Simulation summary

| Compound | Space group | Method | Remark | Magnetization M [μ_B/atom] |
|---|---|---|---|---|
| Os3H | R-3c | r2SCAN | - | 0.0 |
| SnBaN2 | R-3m, rhombohedral | r2SCAN+rVV10 | - | 0.0 |
| HgSrNaKSbAs | Pmc21, orthorhombic | r2SCAN+rVV10 | - | 0.0 |
| Tc3Mo3NaTe6Se2 | R3, rhombohedral | r2SCAN+rVV10 | - | 0.0 |
| TlRb2P7 | P1, triclinic | r2SCAN+rVV10 | - | 0.0 |
| pyrite-type CdS2 | Pa-3, cubic | r2SCAN+rVV10 | - | 0.0 |
| Bi2O3 | Fd-3m | r2SCAN+rVV10 | - | 0.0 |
| Bi2Pd | I4/mcm, tetragonal | r2SCAN | - | 0.0 |
| LaAsS3 | P21/m, monoclinic | r2SCANh | - | 0.0 |
| HgBiCsS3 | Cmcm, orthorhombic | HSEsol | - | 0.0 |
| Tb3PS2 | Immm, orthorhombic | PBEsol | 4f moments left out | 0.0 |
| Li3N | P6/mmm, hexagonal | r2SCAN | - | 0.0 |
| L21 InZrCu2 | - | r2SCAN+rVV10 | - | 0.0 |
| Sn2AsS | R-3m, rhombohedral | PBEsol | - | 0.0 |
| KTlTa2O6 | Fm-3m | r2SCAN | - | 0.0 |
| InSnAsSe | R3m | HSE06 | - | 0.0 |